DFT results

Compound, Space group, Theory, Result
columbite cobalt niobate, -, r²SCAN+U, one-dimensional r.m.s. amplitude of vibration of cobalt atoms at 298 K 0.073 Å; one-dimensional r.m.s. amplitude of vibration of niobium atoms at 298 K 0.062 Å; one-dimensional r.m.s. amplitude of vibration of oxygen atoms at 298 K 0.078 Å
Ga2SeS2, No. 109, r²SCAN+rVV10, one-dimensional r.m.s. amplitude of vibration of gallium atoms at 298 K 0.109 Å; one-dimensional r.m.s. amplitude of vibration of selenium atoms at 298 K 0.144 Å; one-dimensional r.m.s. amplitude of vibration of sulfur atoms at 298 K 0.106 Å
Ca3Se2S, No. 164, r²SCAN+rVV10, one-dimensional r.m.s. amplitude of vibration of calcium atoms at 298 K 0.092 Å; one-dimensional r.m.s. amplitude of vibration of selenium atoms at 298 K 0.087 Å; one-dimensional r.m.s. amplitude of vibration of sulfur atoms at 298 K 0.089 Å
ErSF, No. 129, DFT (r2SCAN), one-dimensional r.m.s. amplitude of vibration of erbium atoms at 298 K 0.068 Å; one-dimensional r.m.s. amplitude of vibration of sulfur atoms at 298 K 0.071 Å; one-dimensional r.m.s. amplitude of vibration of fluorine atoms at 298 K 0.086 Å
Ca2GeBr6, No. 162, r²SCAN+rVV10, one-dimensional r.m.s. amplitude of vibration of calcium atoms at 298 K 0.150 Å; one-dimensional r.m.s. amplitude of vibration of germanium atoms at 298 K 0.146 Å; one-dimensional r.m.s. amplitude of vibration of bromine atoms at 298 K 0.152 Å
zirconium triselenide, No. 11, r²SCAN+rVV10, one-dimensional r.m.s. amplitude of vibration of zirconium atoms at 298 K 0.085 Å; one-dimensional r.m.s. amplitude of vibration of selenium atoms at 298 K 0.103 Å
Zn2TeSe, No. 122, r²SCAN+rVV10, one-dimensional r.m.s. amplitude of vibration of zinc atoms at 298 K 0.117 Å; one-dimensional r.m.s. amplitude of vibration of tellurium atoms at 298 K 0.100 Å; one-dimensional r.m.s. amplitude of vibration of selenium atoms at 298 K 0.099 Å
CsPb, No. 142, DFT (r2SCAN), one-dimensional r.m.s. amplitude of vibration of cesium atoms at 298 K 0.201 Å; one-dimensional r.m.s. amplitude of vibration of lead atoms at 298 K 0.175 Å
CaFe2Ti2(PO4)6, No. 146, r²SCAN+U, one-dimensional r.m.s. amplitude of vibration of calcium atoms at 298 K 0.132 Å; one-dimensional r.m.s. amplitude of vibration of iron atoms at 298 K 0.071 Å; one-dimensional r.m.s. amplitude of vibration of titanium atoms at 298 K 0.071 Å; one-dimensional r.m.s. amplitude of vibration of phosphorus atoms at 298 K 0.070 Å; one-dimensional r.m.s. amplitude of vibration of oxygen atoms at 298 K 0.102 Å
Ba2ZnS3, No. 62, r²SCAN+rVV10, one-dimensional r.m.s. amplitude of vibration of barium atoms at 298 K 0.098 Å; one-dimensional r.m.s. amplitude of vibration of zinc atoms at 298 K 0.103 Å; one-dimensional r.m.s. amplitude of vibration of sulfur atoms at 298 K 0.097 Å
Ag2CdSiS4, I-42m, DFT (r2SCAN), one-dimensional r.m.s. amplitude of vibration of silver atoms at 298 K 0.189 Å; one-dimensional r.m.s. amplitude of vibration of cadmium atoms at 298 K 0.140 Å; one-dimensional r.m.s. amplitude of vibration of silicon atoms at 298 K 0.100 Å; one-dimensional r.m.s. amplitude of vibration of sulfur atoms at 298 K 0.125 Å
ZnAlCrS4, No. 74, DFT (r2SCAN), one-dimensional r.m.s. amplitude of vibration of zinc atoms at 298 K 0.088 Å; one-dimensional r.m.s. amplitude of vibration of aluminum atoms at 298 K 0.083 Å; one-dimensional r.m.s. amplitude of vibration of chromium atoms at 298 K 0.072 Å; one-dimensional r.m.s. amplitude of vibration of sulfur atoms at 298 K 0.076 Å
manganese titanate, No. 63, r²SCAN+U, one-dimensional r.m.s. amplitude of vibration of manganese atoms at 298 K 0.092 Å; one-dimensional r.m.s. amplitude of vibration of titanium atoms at 298 K 0.084 Å; one-dimensional r.m.s. amplitude of vibration of oxygen atoms at 298 K 0.115 Å
brannerite-type manganese metavanadate, -, r²SCAN+U, one-dimensional r.m.s. amplitude of vibration of manganese atoms at 298 K 0.091 Å; one-dimensional r.m.s. amplitude of vibration of vanadium atoms at 298 K 0.070 Å; one-dimensional r.m.s. amplitude of vibration of oxygen atoms at 298 K 0.093 Å
wadeite-type Rb2SnSi3O9, -, DFT (r2SCAN), one-dimensional r.m.s. amplitude of vibration of rubidium atoms at 298 K 0.120 Å; one-dimensional r.m.s. amplitude of vibration of tin atoms at 298 K 0.065 Å; one-dimensional r.m.s. amplitude of vibration of silicon atoms at 298 K 0.068 Å; one-dimensional r.m.s. amplitude of vibration of oxygen atoms at 298 K 0.100 Å
chalcopyrite silver indium sulfide, -, DFT (r2SCAN), one-dimensional r.m.s. amplitude of vibration of silver atoms at 298 K 0.186 Å; one-dimensional r.m.s. amplitude of vibration of indium atoms at 298 K 0.122 Å; one-dimensional r.m.s. amplitude of vibration of sulfur atoms at 298 K 0.129 Å
lutetium nickelate, No. 14, r²SCAN+U, one-dimensional r.m.s. amplitude of vibration of lutetium atoms at 298 K 0.064 Å; one-dimensional r.m.s. amplitude of vibration of nickel atoms at 298 K 0.055 Å; one-dimensional r.m.s. amplitude of vibration of oxygen atoms at 298 K 0.073 Å
Ca3Ni7B2, R-3m, DFT (r2SCAN), one-dimensional r.m.s. amplitude of vibration of calcium atoms at 298 K 0.088 Å; one-dimensional r.m.s. amplitude of vibration of nickel atoms at 298 K 0.074 Å; one-dimensional r.m.s. amplitude of vibration of boron atoms at 298 K 0.079 Å
c-boron phosphide, -, DFT (r2SCAN), one-dimensional r.m.s. amplitude of vibration of boron atoms at 298 K 0.060 Å; one-dimensional r.m.s. amplitude of vibration of phosphorus atoms at 298 K 0.052 Å
LaMgB3O7, No. 67, DFT (r2SCAN), one-dimensional r.m.s. amplitude of vibration of lanthanum atoms at 298 K 0.066 Å; one-dimensional r.m.s. amplitude of vibration of magnesium atoms at 298 K 0.064 Å; one-dimensional r.m.s. amplitude of vibration of boron atoms at 298 K 0.059 Å; one-dimensional r.m.s. amplitude of vibration of oxygen atoms at 298 K 0.063 Å
LiSr2NH2, No. 62, DFT (r2SCAN), one-dimensional r.m.s. amplitude of vibration of lithium atoms at 298 K 0.135 Å; one-dimensional r.m.s. amplitude of vibration of strontium atoms at 298 K 0.103 Å; one-dimensional r.m.s. amplitude of vibration of nitrogen atoms at 298 K 0.104 Å; one-dimensional r.m.s. amplitude of vibration of hydrogen atoms at 298 K 0.188 Å
Ca3La3(BO3)5, P63mc, DFT (r2SCAN), one-dimensional r.m.s. amplitude of vibration of calcium atoms at 298 K 0.074 Å; one-dimensional r.m.s. amplitude of vibration of lanthanum atoms at 298 K 0.071 Å; one-dimensional r.m.s. amplitude of vibration of boron atoms at 298 K 0.074 Å; one-dimensional r.m.s. amplitude of vibration of oxygen atoms at 298 K 0.089 Å
BiO(NO3), Pcca, r²SCAN+rVV10, one-dimensional r.m.s. amplitude of vibration of bismuth atoms at 298 K 0.090 Å; one-dimensional r.m.s. amplitude of vibration of nitrogen atoms at 298 K 0.111 Å; one-dimensional r.m.s. amplitude of vibration of oxygen atoms at 298 K 0.142 Å
BaCuCrTe3, P21/m, r²SCAN+rVV10, one-dimensional r.m.s. amplitude of vibration of barium atoms at 298 K 0.112 Å; one-dimensional r.m.s. amplitude of vibration of copper atoms at 298 K 0.129 Å; one-dimensional r.m.s. amplitude of vibration of chromium atoms at 298 K 0.094 Å; one-dimensional r.m.s. amplitude of vibration of tellurium atoms at 298 K 0.102 Å